DFT results

- KOCN in #160: r²SCAN clamped-ion dielectric permittivity ε(∞) 2.01, lowest zone-centre optical mode frequency 120 1/cm, highest optical phonon frequency for q → 0 including the nonanalytic term 2302 1/cm, average frequency of the IR-active modes 165 1/cm
- Cs₂Te₅ in #63: r2SCAN+rVV10 average volume per atom 41.7 Å³ per atom
- NaIO₂F₂ in #13: r2SCAN+rVV10 net magnetization 0.00 μB per atom
- Lu₂Fe₂Ge₂C in #12: r²SCAN formation enthalpy -0.54 eV atom⁻¹
- LuAgS₂ in #160: r²SCAN average volume per atom 22.6 Å³ per atom
- CdSb₂S₃I₂ in #12: r2SCAN+D4 D_calc 4.89 g cm⁻³, energy above the convex hull of competing phases 36 meV per atom
- LiClF₂ in #5: r²SCAN dn_avg/dP 43.58 10⁻³ per GPa, maximum M2 (longitudinal acoustic mode) 50.12 10⁻¹⁵ s³/kg, maximum n⁷p²/(ρv) for Brillouin scattering 868.4 10⁻⁹ m² s/kg
- MgGeO₃ ilmenite: HSE06 net magnetization 0.00 μB per atom